Computed values

Within hybrid DFT (HSE06), interstitial Hf in monoclinic HfO2 (P21/c) (net spin 0 μB at charge +2 and 1 μB at charge +1) (remark: a lower electronic state was found; the host also self-traps holes; such energies were too low in their lab check) is found to have a classical (Franck-Condon) emission energy for radiative hole capture at charge +1 of 3.48 eV and an E$_{abs}$ for hole photoemission to the valence band from q = +2 (vertical) of 5.06 eV.

Mg replacing Si (Mg$_{Si}$) in 4H-carborundum (quasi-cubic Si site, spin moment 3 μB in charge state +1 and 2 μB in charge state 0) was studied in DFT (r2SCAN) (remark: such energies were too low in their lab check), where its E$_{em}$^vert (e⁻ capture, initial q = +1) equals 2.37 eV and its E$_{abs}$ for hole photoemission to the valence band from q = +1 (vertical) equals 0.24 eV.